Calculated properties

Ga5Mn4Ni (P4/mmm, #123) by PET-OMat-S (machine-learned potential) => average volume per atom 13.2 Å^3/atom
PuPd2Si2 (I4/mmm), +2.4% biaxial strain in the (110) plane, other dimensions held by DFT-PBEsol => net magnetization 0.00 μB/atom